Q: What does r2SCAN give for Al3O3N in R-3m?
A: The net magnetic moment μ is 0.0 μ_B/atom.

Task: estimate the r2SCAN result for Sr3C6F5 in P-6m2.
Answer: net magnetic moment μ 0.0 μ_B/atom

Task: estimate the r2SCAN result for CoNi2 in Pnma.
Answer: net magnetic moment μ 1.1 μ_B/atom

Task: estimate the r2SCAN+U+rVV10 result for barium strontium nickel oxide (Ba2SrNi3O9) in R-3c.
Answer: net magnetic moment μ 0.0 μ_B/atom